Computed values

Formula, Space group, System, Method, Result
InGa3As4, P-43m, (110) surface, "HSE06, as a correction to r2SCAN+rVV10", ionisation energy by HSE06 5.24 eV; electron affinity by HSE06 at the most stable face 4.08 eV
B20 rhodium silicide, -, (201) facet, DFT-r2SCAN, work function 4.89 eV